## anti-B-sesquioxide-type Mg3N2 (space group C2/m), (001) surface, 10.6 Å film
r2SCAN+rVV10 results
remark: doubtful: it includes the strain energy of another functional's geometry
surface formation energy: 2.58 J/m^2